First-principles data

hydroxylated ZrO2(-111) in the monoclinic phase, with 4.5 bridging OH/nm², reaction O-H* + Hf(NO3)4 → O-Hf(NO3)3* + HNO3, surface cell area 1.33 nm², p = 10 Pa by transition-state theory on ωB97M-V//r2SCAN+rVV10 (remark: r2SCAN+rVV10 missed its lab check on sticking probabilities; a higher saddle may lie on the way; a lower path may exist; includes a rearrangement of the surface; the adsorbed molecule has a nearly broken bond; the saddle may be that of another motion) -> Arrhenius activation energy of the reaction from the adsorbed state at 250 °C 1.77 eV, log10 k_fwd (k_fwd in s⁻¹, adsorbed reactant) at 250 °C -3.8
V_O with NH added, near the amorphous HfO2/amorphous In2O3 interface, distance from interface 1 into the amorphous In2O3: 0.6 Å by HISS (remark: one site in one model; a metastable level in HSE06; the passivant doesn't stay bonded at the defect; includes a wider rearrangement of the stack; the same calculation in HSE06 missed its lab check) -> (+3/+2) charge transition level above the a-In2O3 VBM 1.67 eV